Computed values

| formula | symmetry | case | method | shortest P-Si interatomic distance [Å] | shortest P-Rh interatomic distance [Å] | P–vacancy distance (vacancy on the nearest ideal Si site) [Å] |
|---|---|---|---|---|---|---|
| RhSi (rhodium silicide) | Pnma | P_i migration, at the highest saddle point of the 3D migration path, P with 4 Si and 6 Rh neighbors and host Si off-site, while at the energy minimum P displaces one Si and sits on its site | DFT-r2SCAN | 2.23 | 2.36 | 1.62 |